{"compound": "complex formed by AlF3 and SiH3N(CH3)2 in the gas phase before they exchange ligands to produce Al(N(CH3)2)F2 and SiH3F", "system": "S = 0", "method": "ωB97X-D3(BJ)", "Al-F internuclear distance for the bond broken in going from reactants to products [Å]": 1.67, "Al–F Mayer BO (bond cleaved in the reaction)": 1.04, "Si-N internuclear distance for the bond broken in going from reactants to products [Å]": 1.80, "Si–N Mayer BO (bond cleaved in the reaction)": 0.89, "r_Al–N (bond formed during the reaction) [Å]": 1.98, "MBO(Al–N) for the bond formed during the reaction": 0.59}
{"compound": "amorphous TiO2 (4.1 OH/nm²) after the reaction O-H* + Ru(PhEt)(Et-chd) → O-Ru(PhEt)(Et-chd·H)*", "system": "reaction Ru(PhEt)(Et-chd·H)* + H2 → RuH(PhEt)(Et-chd·H)* + H* (with that H on an atom that held the fragment), in-plane cell area 1.46 nm²", "method": "r2SCAN+rVV10", "remark": "not checked against measurements; a lower path may exist; one patch of a glass that a learned potential made; the precursor's own reaction is doubtful", "ΔE‡ (from the adsorbed state) [eV]": 1.15, "ETS relative to the separated reactants [eV]": 1.06}
{"compound": "amorphous In-Ga-Zn oxide (In:Ga:Zn = 4:2:3)", "system": "Ga atom (bonded to 4 O; to 5 O without the defect; 2.21 Å from the defect) at an O vacancy (charge +2; the missing O was bonded to 1 In, 2 Ga and 1 Zn; nearest metals In at 2.2 Å, Ga at 2.2 Å, Ga at 2.4 Å, Zn at 3.1 Å and Ga at 3.2 Å)", "method": "r²SCAN", "remark": "not checked against measurements; a learned potential made the glass; the structure isn't a minimum in HSE06; without the cell's charged background, about 0.2 eV higher per unit of positive charge; with the core hole its sign may differ", "initial-state ΔBE(Ga 1s) vs. the Ga mean in the defect-free film [eV]": -0.18, "Ga 1s binding energy shift in the initial-state approximation, relative to the same atom without the defect [eV]": 0.08}
{"compound": "CNH* -> CN* + H* on PtSi(011) with Si termination, in the b < a < c setting", "method": "harmonic transition-state theory on rev-vdW-DF2", "remark": "this method missed its lab check on barriers; the saddle is mainly another motion than the bond's breaking", "200 °C forward rate constant, log10(k/s⁻¹)": 9.9, "300 °C forward rate constant, log10(k/s⁻¹)": 10.2, "400 °C forward rate constant, log10(k/s⁻¹)": 10.5, "log10 of the reverse rate constant in s⁻¹ at 300 °C, per site at unit coverages": 0.8}
{"compound": "supported Ir_3 cluster on a single layer of WSe2", "system": "most favorable adsorption geometry found, cluster unreacted with the surface", "method": "PBEsol", "remark": "the same calculation in r2SCAN+rVV10 missed its lab check", "average adatom–adatom binding energy per atom of the cluster, isolated-adatom reference (positive = attractive) [eV]": 1.10, "formation energy per atom relative to the bulk metal [eV]": 3.82, "cohesive energy per atom of the adsorbed cluster, including its bonding to the surface, vs. free atoms (positive = bound) [eV]": 4.55}
{"compound": "H/Cu(111) adlayer system with atomic H", "system": "slab cell with a surface area of 0.9 nm²", "method": "optB88-vdW//rev-vdW-DF2", "mean energy of formation per adsorbate from H2(g) at 15.5 per nm² [eV]": -0.11, "mean energy of formation per adsorbate from H2(g) at 17.7 per nm² [eV]": -0.07}
{"compound": "Al0.75Sc0.25N (wurtzite), Y content 16.7% of cation sites", "system": "(0001) thin film under -2% biaxial strain, one quasirandom Al28Sc12Y8N48 supercell, monodomain state", "method": "r2SCAN+rVV10", "remark": "not checked against measurements", "e33 [C/m2]": 2.00, "e31 [C/m2]": -0.79, "e15 [C/m2]": -0.48, "e31,eff of a substrate-clamped thin film [C/m2]": -1.95}
{"compound": "diamond cubic Si", "system": "In–O complex (In_Si–O_i), charge +1, atom: O with 2 Si at 1.64 to 1.68 Å, part of the defect", "method": "r2SCAN ΔSCF", "remark": "such values missed their lab check; one k-point can split like atoms by about 0.3 eV; less sure, as charge may have moved towards the hole", "O 1s core-level shift with respect to the oxygen interstitial in the 0 charge state [eV]": 0.76, "core-hole screening contribution to the O 1s binding-energy shift with respect to the oxygen interstitial with charge 0 [eV]": -0.42}
{"compound": "cubic CoSi2", "space_group": "#225", "system": "CaF2-type, [110] compression, all other stresses relaxed to zero", "method": "RPBE", "remark": "past the first instability in r2SCAN", "true compressive stress at 6% compression [GPa]": 6.95, "true compressive stress at 8% compression [GPa]": 8.38, "true compressive stress at 10% compression [GPa]": 9.31, "true compressive stress at 12% compression [GPa]": 10.5, "true compressive stress at 14% compression [GPa]": 12.5, "true compressive stress at 16% compression [GPa]": 15.5}
{"compound": "RuCp adsorbed on Ru(0001) precovered with 3.9 O per nm²", "system": "slab cell with a surface area of 1.02 nm²", "method": "rev-vdW-DF2", "minimum Ru-Ru bond length between adsorbate and surface [Å]": 2.38, "r_max(Ru–C), adsorbate-internal bonds [Å]": 2.28, "intra-adsorbate C–C bond length [Å]": 1.43}
{"compound": "gas-phase reaction GaEt3 + H2S → GaEt2(SH) + C2H6", "method": "PBE0-D3(BJ)", "modulus of the imaginary harmonic frequency of the transition structure [1/cm]": 1038, "interatomic distance between sulfur and hydrogen in the transition state, for the bond that breaks [Å]": 1.589, "interatomic distance between gallium and carbon in the transition state, for the bond that breaks [Å]": 2.155, "d(C-H) of the forming bond in the transition state [Å]": 1.549, "d(Ga-S) of the forming bond in the transition state [Å]": 2.529}
{"compound": "In2O3:Ti (Ia-3, [Ti] = 9.5×10²⁰ cm⁻³, 3.12% of In sites)", "system": "ordered array of neutral impurities, 6 nearest-neighbor O, pure host's r2SCAN lattice, local symmetry 2, spin-orbit coupling neglected", "method": "r²SCAN", "remark": "the same calculation in HSE06 missed its lab check; another form is close in energy, and other methods may prefer it", "Fermi energy referenced to the VBM [eV]": 2.877, "blue shift of the absorption edge [eV]": 1.243, "m*e,opt [m₀]": 0.406, "Drude plasma frequency [eV]": 1.80}
{"compound": "elementary step Al(C2H5)2(CH3)* + * → Al(C2H5)2* + CH3* on Al-terminated Al3Ti(110)", "method": "RPBE//rev-vdW-DF2", "forward barrier Ea,fwd, referenced to the adsorbed reactant [eV]": 0.01, "Ea,app (from the gas-phase reactant) [eV]": 0.06}
{"compound": "4H-SiC", "system": "Ca-on-C substitution, site 2b, first coordination shell 4 × Si, average site–Si distance 1.88 Å", "method": "HSE06", "remark": "the host's gap may be too narrow", "(4+/3+) transition level above the valence band [eV]": 0.46, "(4+/3+) transition level below the conduction band [eV]": 2.68, "(3+/2+) triple donor level above the valence band [eV]": 1.01, "(3+/2+) triple donor level below the conduction band [eV]": 2.13, "(0/-) acceptor level above the valence band [eV]": 2.59, "(0/-) acceptor level below the conduction band [eV]": 0.55}
{"compound": "reaction IrCp(CO)2* + H* → Ir(CO)2* + CpH* on Ir(211)", "method": "harmonic transition-state theory on RPBE//rev-vdW-DF2", "remark": "a pose with a barely broken bond is lower; the saddle is only one stage's, and another may be higher; DFT didn't follow the whole path", "lg(kf/s⁻¹) at 200 °C, site-normalised, unit coverages": 4.4, "lg(kf/s⁻¹) at 300 °C, site-normalised, unit coverages": 6.0, "lg(kf/s⁻¹) at 400 °C, site-normalised, unit coverages": 7.1}
{"compound": "tetragonal CdZr2", "space_group": "#139", "system": "relaxed using the r2SCAN functional", "method": "r2SCAN+SOC + Boltzmann transport with a constant mean free path", "remark": "the same calculation in r2SCAN missed its lab check; a component's sign depends on the scattering that is assumed", "ordinary Hall coefficient for B ∥ a and ωcτ ≪ 1 at 295 K (RH < 0 for electrons) [×10⁻¹⁰ m³/C]": 4.71, "RH (ordinary, B → 0, B ∥ c, T = 295 K, negative if electron-like) [×10⁻¹⁰ m³/C]": -0.866, "ordinary Hall coefficient R0 in the weak-field limit at 295 K, averaged over directions (negative for electron-like carriers) [×10⁻¹⁰ m³/C]": 2.85}